Calculated properties

| crystal | symmetry | functional | result |
|---|---|---|---|
| PtZn<sub>2</sub> | Immm | r2SCAN | zz component of the Zn electric-field-gradient tensor in its principal axis system 2.60 ×10²¹ V/m²; asymmetry parameter η of the Zn EFG tensor 0.32; abs(C<sub>Q</sub>) for Zn 7.66 MHz; Zn NQR frequency ν<sub>NQR</sub> (highest line) 2.25 MHz |
| LaMg2Ru | Cmcm | r2SCAN | zz component of the La electric-field-gradient tensor in its principal axis system 13.4 ×10²¹ V/m²; asymmetry parameter η of the La EFG tensor 0.46; abs(C<sub>Q</sub>) for La 66.8 MHz; La NQR frequency ν<sub>NQR</sub> (highest line) 14.0 MHz; zz component of the Mg electric-field-gradient tensor in its principal axis system 1.02 ×10²¹ V/m²; asymmetry parameter η of the Mg EFG tensor 0.04 |
| La<sub>2</sub>YMgO | P4/mmm | r2SCAN+rVV10 | zz component of the Mg electric-field-gradient tensor in its principal axis system 0.40 ×10²¹ V/m²; asymmetry parameter η of the Mg EFG tensor 0.00; abs(C<sub>Q</sub>) for Mg 1.94 MHz; Mg NQR frequency ν<sub>NQR</sub> (highest line) 0.582 MHz; zz component of the O electric-field-gradient tensor in its principal axis system -0.41 ×10²¹ V/m²; asymmetry parameter η of the O EFG tensor 0.00 |
| K<sub>2</sub>TaTe<sub>3</sub>O<sub>12</sub> | R-3m | r2SCAN | zz component of the K electric-field-gradient tensor in its principal axis system -0.12 ×10²¹ V/m²; asymmetry parameter η of the K EFG tensor 0.00; abs(C<sub>Q</sub>) for K 0.173 MHz; K NQR frequency ν<sub>NQR</sub> (highest line) 0.087 MHz; zz component of the Ta electric-field-gradient tensor in its principal axis system -6.67 ×10²¹ V/m²; asymmetry parameter η of the Ta EFG tensor 0.00 |
| C<sub>13</sub>H<sub>10</sub>BrN<sub>5</sub>O<sub>8</sub> | P1 | r2SCAN+rVV10 | zz component of the Br electric-field-gradient tensor in its principal axis system 82.5 ×10²¹ V/m²; asymmetry parameter η of the Br EFG tensor 0.16; abs(C<sub>Q</sub>) for Br 616 MHz; Br NQR frequency ν<sub>NQR</sub> (highest line) 309 MHz |
| PaTcIn | C2/m | r2SCAN | zz component of the Tc electric-field-gradient tensor in its principal axis system 23.1 ×10²¹ V/m²; asymmetry parameter η of the Tc EFG tensor 0.45; abs(C<sub>Q</sub>) for Tc 72.2 MHz; Tc NQR frequency ν<sub>NQR</sub> (highest line) 11.8 MHz; zz component of the In electric-field-gradient tensor in its principal axis system 10.3 ×10²¹ V/m²; asymmetry parameter η of the In EFG tensor 0.62 |
| La<sub>5</sub>Sb<sub>2</sub>AsN | P4/mmm | r2SCAN+rVV10 | zz component of the Sb electric-field-gradient tensor in its principal axis system -0.33 ×10²¹ V/m²; asymmetry parameter η of the Sb EFG tensor 0.00; abs(C<sub>Q</sub>) for Sb 4.31 MHz; Sb NQR frequency ν<sub>NQR</sub> (highest line) 1.29 MHz; zz component of the As electric-field-gradient tensor in its principal axis system -13.0 ×10²¹ V/m²; asymmetry parameter η of the As EFG tensor 0.00 |
| Lu<sub>3</sub>Co<sub>11</sub>B<sub>4</sub> | P6/mmm | r2SCAN | zz component of the B electric-field-gradient tensor in its principal axis system -0.34 ×10²¹ V/m²; asymmetry parameter η of the B EFG tensor 0.00; abs(C<sub>Q</sub>) for B 0.336 MHz; B NQR frequency ν<sub>NQR</sub> (highest line) 0.168 MHz |
| Sc2HfZr4Ti | P4/mmm | r2SCAN | zz component of the Hf electric-field-gradient tensor in its principal axis system -3.28 ×10²¹ V/m²; asymmetry parameter η of the Hf EFG tensor 0.22; abs(C<sub>Q</sub>) for Hf 267 MHz; Hf NQR frequency ν<sub>NQR</sub> (highest line) 57.0 MHz; zz component of the Zr electric-field-gradient tensor in its principal axis system 1.12 ×10²¹ V/m²; asymmetry parameter η of the Zr EFG tensor 1 |
| Sr2PbSnO6 | P21/c | r2SCAN | zz component of the Sn electric-field-gradient tensor in its principal axis system 1.02 ×10²¹ V/m²; asymmetry parameter η of the Sn EFG tensor 0.75 |
| Ta<sub>6</sub>Mo<sub>5</sub>Pd | Immm | r2SCAN | zz component of the Pd electric-field-gradient tensor in its principal axis system 1.79 ×10²¹ V/m²; asymmetry parameter η of the Pd EFG tensor 0.48; abs(C<sub>Q</sub>) for Pd 28.5 MHz; Pd NQR frequency ν<sub>NQR</sub> (highest line) 8.21 MHz |
| MoCrIr6 | P4/mmm | r2SCAN | zz component of the Mo electric-field-gradient tensor in its principal axis system -0.89 ×10²¹ V/m²; asymmetry parameter η of the Mo EFG tensor 0.00; abs(C<sub>Q</sub>) for Mo 0.474 MHz; Mo NQR frequency ν<sub>NQR</sub> (highest line) 0.142 MHz; zz component of the Cr electric-field-gradient tensor in its principal axis system -0.27 ×10²¹ V/m²; asymmetry parameter η of the Cr EFG tensor 0.00 |
| MgNi<sub>6</sub>In<sub>6</sub> | Immm | r2SCAN | zz component of the Mg electric-field-gradient tensor in its principal axis system -0.36 ×10²¹ V/m²; asymmetry parameter η of the Mg EFG tensor 0.54; abs(C<sub>Q</sub>) for Mg 1.72 MHz; Mg NQR frequency ν<sub>NQR</sub> (highest line) 0.492 MHz |
| Au<sub>4</sub>In<sub>2</sub>SnSb | Fmmm | r2SCAN | zz component of the In electric-field-gradient tensor in its principal axis system 3.88 ×10²¹ V/m²; asymmetry parameter η of the In EFG tensor 0.85; abs(C<sub>Q</sub>) for In 72.5 MHz; In NQR frequency ν<sub>NQR</sub> (highest line) 11.3 MHz; zz component of the Sn electric-field-gradient tensor in its principal axis system 6.07 ×10²¹ V/m²; asymmetry parameter η of the Sn EFG tensor 0.55 |
| V<sub>5</sub>WMn<sub>6</sub> | Cmmm | r2SCAN | zz component of the W electric-field-gradient tensor in its principal axis system -1.16 ×10²¹ V/m²; asymmetry parameter η of the W EFG tensor 0.54 |
| Fr<sub>2</sub>CuCr<sub>4</sub>O<sub>14</sub>·2H<sub>2</sub>O | P-1 | r2SCAN+U | zz component of the Fr electric-field-gradient tensor in its principal axis system -12.3 ×10²¹ V/m²; asymmetry parameter η of the Fr EFG tensor 0.76; zz component of the Cu electric-field-gradient tensor in its principal axis system -19.1 ×10²¹ V/m²; asymmetry parameter η of the Cu EFG tensor 0.08; abs(C<sub>Q</sub>) for Cu 102 MHz; Cu NQR frequency ν<sub>NQR</sub> (highest line) 50.8 MHz |
| WCoSi | Pnma | r2SCAN | zz component of the Si electric-field-gradient tensor in its principal axis system -0.65 ×10²¹ V/m²; asymmetry parameter η of the Si EFG tensor 0.38 |
| YAu<sub>2</sub>Zn<sub>2</sub> | I4/mmm | r2SCAN | zz component of the Y electric-field-gradient tensor in its principal axis system 7.36 ×10²¹ V/m²; asymmetry parameter η of the Y EFG tensor 0.00; zz component of the Zn electric-field-gradient tensor in its principal axis system -3.21 ×10²¹ V/m²; asymmetry parameter η of the Zn EFG tensor 0.00; abs(C<sub>Q</sub>) for Zn 9.48 MHz; Zn NQR frequency ν<sub>NQR</sub> (highest line) 2.84 MHz |
| Na<sub>2</sub>InTiS<sub>4</sub> | P2/m | r2SCAN | zz component of the In electric-field-gradient tensor in its principal axis system 3.79 ×10²¹ V/m²; asymmetry parameter η of the In EFG tensor 0.06; abs(C<sub>Q</sub>) for In 70.8 MHz; In NQR frequency ν<sub>NQR</sub> (highest line) 11.8 MHz; zz component of the Ti electric-field-gradient tensor in its principal axis system 7.77 ×10²¹ V/m²; asymmetry parameter η of the Ti EFG tensor 0.01 |
| K<sub>2</sub>BaZn<sub>2</sub>O<sub>4</sub> | C2/m | r2SCAN | zz component of the K electric-field-gradient tensor in its principal axis system 4.77 ×10²¹ V/m²; asymmetry parameter η of the K EFG tensor 0.27; abs(C<sub>Q</sub>) for K 6.96 MHz; K NQR frequency ν<sub>NQR</sub> (highest line) 3.52 MHz; zz component of the Ba electric-field-gradient tensor in its principal axis system -21.7 ×10²¹ V/m²; asymmetry parameter η of the Ba EFG tensor 0.75 |
| La3BiTe6 | Cmc21 | r2SCAN+rVV10 | zz component of the Bi electric-field-gradient tensor in its principal axis system 3.60 ×10²¹ V/m²; asymmetry parameter η of the Bi EFG tensor 0.89; abs(C<sub>Q</sub>) for Bi 36.7 MHz; Bi NQR frequency ν<sub>NQR</sub> (highest line) 5.71 MHz |
| Ag4Au3Zn | C2/m | r2SCAN | zz component of the Zn electric-field-gradient tensor in its principal axis system -1.09 ×10²¹ V/m²; asymmetry parameter η of the Zn EFG tensor 0.33; abs(C<sub>Q</sub>) for Zn 3.23 MHz; Zn NQR frequency ν<sub>NQR</sub> (highest line) 0.949 MHz |
| YPd<sub>2</sub>Ga | P6<sub>3</sub>/mmc | r2SCAN | zz component of the Y electric-field-gradient tensor in its principal axis system -4.84 ×10²¹ V/m²; asymmetry parameter η of the Y EFG tensor 0.00; zz component of the Ga electric-field-gradient tensor in its principal axis system 9.56 ×10²¹ V/m²; asymmetry parameter η of the Ga EFG tensor 0.00; abs(C<sub>Q</sub>) for Ga 39.5 MHz; Ga NQR frequency ν<sub>NQR</sub> (highest line) 19.8 MHz |
| LaTa4N6 | Cmcm | r2SCAN | zz component of the La electric-field-gradient tensor in its principal axis system -8.75 ×10²¹ V/m²; asymmetry parameter η of the La EFG tensor 0.68; abs(C<sub>Q</sub>) for La 43.6 MHz; La NQR frequency ν<sub>NQR</sub> (highest line) 8.88 MHz |